WC run on BiMn2VO7 (space group Cm) (remark: doubtful) finished: hole effective mass m_h* harmonically averaged over directions = 1.264 m₀
mBJ run on PbZrO3 (space group I4/m) finished: hole effective mass m_h* harmonically averaged over directions = 1.259 m₀